{"formula": "Dy2Co12P7", "sg": "P-6", "xc": "r²SCAN", "shortest Co–P bond length [Å]": 2.11, "shortest Dy–P bond length [Å]": 2.81}
{"formula": "Cs4OIBr", "sg": "P2_1/m", "xc": "r2SCAN+rVV10", "shortest Cs–O bond length [Å]": 2.56, "shortest Cs–Br bond length [Å]": 3.61, "shortest Cs–I bond length [Å]": 3.94}